{"formula": "A-type lanthanum sesquioxide", "case": "Ge at the La position complexed with N at the O position (Ge_{La}–N_{O}), charge +1, spin 1/2, on the O site with 4 La at a mean 2.39 Å, about C1 symmetry, nucleus: La with 6 O at 2.33 to 2.64 Å and 1 N at 3.26 Å, 3.26 Å from the atom with the most spin", "xc": "HSE06 hybrid DFT", "remark": "this charge is never the stable one; the isotropic part lacks core polarization", "smallest-magnitude principal value of the HFC tensor A(¹³⁹La) [MHz]": -3.84, "intermediate-magnitude principal value of the HFC tensor A(¹³⁹La) [MHz]": -6.42, "lanthanum-139 principal hyperfine constant A_zz (largest in magnitude) [MHz]": -6.55}